Computed values

| crystal | symmetry | method | result |
|---|---|---|---|
| Ca4Ti3SnSi4O20 | P-1 | r2SCAN | density 3.79 g/cm³; energy above competing phases 1 meV/atom; cohesive energy 6.34 eV/atom |
| Cd2Sn2SbAs3 | C2 | r2SCAN+rVV10 | density 5.69 g/cm³; energy above competing phases 11 meV/atom; cohesive energy 2.83 eV/atom; states at Fermi level 0.00 per eV per atom |
| MgPdZn | Cmcm | r2SCAN | density 6.60 g/cm³; energy above competing phases 39 meV/atom; cohesive energy 2.94 eV/atom; states at Fermi level 0.32 per eV per atom |
| Ba2NdTaO6 | Fm-3m | r2SCAN | density 7.19 g/cm³; energy above competing phases 15 meV/atom |